When the reaction RhO(MeCp)* → Rh(MeCp)* + O* on Rh(211) is calculated with RPBE//rev-vdW-DF2, the activation barrier from the adsorbed reactant is 0.07 eV.
We ran optB88-vdW//rev-vdW-DF2 on the reaction chain-C6* → 2 CCC* on Si-terminated MnP-type RhSi(011) (axes b < a < c) (chain-C6: a chain of bare carbon atoms) (remark: the same calculation in rev-vdW-DF2 missed its lab check) and found that its activation barrier from the adsorbed reactant is 1.37 eV.
When H transfer from adsorbed SiH₃I to the Si/Ti-terminated C54-TiSi₂(131) surface (unit cell with a < b < c) to give SiH₂I* and H* is calculated with r2SCAN+rVV10//rev-vdW-DF2 (remark: the same calculation in rev-vdW-DF2 missed its lab check; it probably has a faster way to split), the activation barrier from the adsorbed reactant is 0.01 eV and the energy of the transition state relative to the gas-phase reactant is -1.77 eV.
When the elementary step CH₃C(C)CHCCH₂* + * → CH₃C(C)CH* + CH₂C* on Ru(0001) is calculated with r2SCAN+rVV10//rev-vdW-DF2 (remark: the same calculation in rev-vdW-DF2 missed its lab check), the activation barrier from the adsorbed reactant is 0.67 eV.
When Pt(CO)* → Pt* + CO* on the Si-terminated PtSi(011) surface (b < a < c) is calculated with r2SCAN+rVV10//rev-vdW-DF2 (remark: the same calculation in rev-vdW-DF2 missed its lab check), the activation barrier from the adsorbed reactant is 1.63 eV.
We ran RPBE//rev-vdW-DF2 on the reaction MoOI2* → MoOI* + I* on Si-terminated hexagonal MoSi2(10-11) (remark: the barrier may be too low, as DFT didn't follow the whole path) and found that its activation barrier from the adsorbed reactant is 0.58 eV.
When N(CH₃)₂ detachment on Al/Rh-terminated RhAl(110) (Al(N(CH₃)₂)(acac) → Al(acac) + N(CH₃)₂, all species adsorbed) (acac: acetylacetonate) is calculated with rev-vdW-DF2 (remark: this method missed its lab check), the activation barrier from the adsorbed reactant is 1.06 eV.
When the reaction SiN* → N* + Si* on Si-terminated NbSi2(10-12) is calculated with r2SCAN+rVV10//rev-vdW-DF2 (remark: the same calculation in rev-vdW-DF2 missed its lab check), the activation barrier from the adsorbed reactant is 1.07 eV.
We ran optB88-vdW//rev-vdW-DF2 on *CH₂NH → *CH₂N + *H over Cu(111) (remark: the same calculation in rev-vdW-DF2 missed its lab check) and found that its activation barrier from the adsorbed reactant is 1.38 eV and its energy of the transition state relative to the gas-phase reactant is 0.62 eV.
We ran rev-vdW-DF2 on the reaction CH2CHCCH2* → CH2CHCCH* + H* on Mo(110) (remark: this method missed its lab check) and found that its activation barrier from the adsorbed reactant is 0.28 eV.
When the reaction Co(NO)* → Co* + NO* on Si-terminated CoSi2(111) precovered with 2.7 Co per nm² (1.12 nm² cell) is calculated with optB88-vdW//rev-vdW-DF2 (remark: the same calculation in rev-vdW-DF2 missed its lab check on clean surfaces' barriers; the program warned about an electronic state), the activation barrier from the adsorbed reactant is 1.46 eV, the reverse activation barrier from the separately adsorbed products is 1.55 eV and the energy of the transition state less that on the clean surface, both relative to the gas is 0.25 eV.
We ran RPBE//rev-vdW-DF2 on the reaction AlH3* → AlH2* + H* on Al/Ni-terminated NiAl(110) and found that its activation barrier from the adsorbed reactant is 0.01 eV and its energy of the transition state relative to the gas-phase reactant is -1.61 eV.
When the loss of the N(CH₃)₂ ligand from Al(N(CH₃)₂)F₂* to form AlF₂* and N(CH₃)₂* on the Al-terminated (110) surface of Al₃Ti is calculated with rev-vdW-DF2 (remark: this method missed its lab check), the activation barrier from the adsorbed reactant is 0.96 eV and the energy of the transition state relative to the gas-phase reactant is -1.54 eV.
When the reaction Ta(NH3)* → Ta* + NH3* on N-terminated ε-TaN(10-11) is calculated with optB88-vdW//rev-vdW-DF2 (remark: the same calculation in rev-vdW-DF2 missed its lab check), the activation barrier from the adsorbed reactant is 1.07 eV.
We ran r2SCAN+rVV10//rev-vdW-DF2 on Al(CH₃CH(CH₂)CH₃)2Cl* → Al(CH₃CH(CH₂)CH₃)2* + Cl* on the Al-terminated RuAl(100) surface (remark: the same calculation in rev-vdW-DF2 missed its lab check; the top lies below the separated reactants or products) and found that its activation barrier from the adsorbed reactant is 0.60 eV and its energy of the transition state relative to the gas-phase reactant is -1.56 eV.
When the reaction AlH(Cp)* → AlH* + (Cp)* on Al-terminated θ-CuAl2(001) is calculated with rev-vdW-DF2 (remark: this method missed its lab check), the activation barrier from the adsorbed reactant is 0.28 eV.
We ran RPBE//rev-vdW-DF2 on *CCHCHCHC → *CCHCHCC + *H over Ir(211) and found that its activation barrier from the adsorbed reactant is 0.91 eV.
We ran RPBE//rev-vdW-DF2 on the reaction CH2N* → CH2* + N* on Al/Ir-terminated IrAl(110) and found that its activation barrier from the adsorbed reactant is 2.10 eV.
We ran rev-vdW-DF2 on the NH₃* → NH₂* + H* step on the Ni-terminated δ-Ni₂Si(100) slab (axes b < a < c) (remark: this method missed its lab check) and found that its activation barrier from the adsorbed reactant is 1.46 eV and its energy of the transition state relative to the gas-phase reactant is 0.23 eV.
We ran optB88-vdW//rev-vdW-DF2 on the reaction Ni(tmeda)Cl2* → Ni(CH3N(CH2)CH2CH2N(CH3)CH3)Cl2* + H* on Ni/Si-terminated NiSi(111) (tmeda: tetramethylethylenediamine) (remark: the same calculation in rev-vdW-DF2 missed its lab check; it probably has a faster way to split) and found that its activation barrier from the adsorbed reactant is 1.75 eV and its energy of the transition state relative to the gas-phase reactant is -0.61 eV.
When the surface reaction IrCl(CO)₃* → Ir(CO)₃* + Cl* on the Si-terminated IrSi(011) surface (axes b < a < c) is calculated with RPBE//rev-vdW-DF2 (remark: it probably has a faster way to split), the activation barrier from the adsorbed reactant is 0.55 eV and the energy of the transition state relative to the gas-phase reactant is -1.03 eV.
We ran rev-vdW-DF2 on the reaction SiH3SiH2SiH2* → SiH2SiH2* + SiH3* on Si-terminated TiSi(210) (axes b < c < a) (remark: this method missed its lab check; an adsorbate has partly split) and found that its activation barrier from the adsorbed reactant is 0.57 eV.
We ran r2SCAN+rVV10//rev-vdW-DF2 on the reaction CH2NH* → CH2N* + H* on Pt(111) (remark: the same calculation in rev-vdW-DF2 missed its lab check) and found that its activation barrier from the adsorbed reactant is 1.33 eV and its energy of the transition state relative to the gas-phase reactant is -0.58 eV.
When the reaction Ni(iPr-amd)* → Ni(CH3CH(CH3)NC(CH2)NCH(CH3)CH3)* + H* on Si-terminated NiSi2(111) (iPr-amd: N,N'-diisopropylacetamidinate) is calculated with rev-vdW-DF2 (remark: this method missed its lab check; the barrier may be too low, as DFT didn't follow the whole path), the activation barrier from the adsorbed reactant is 1.50 eV.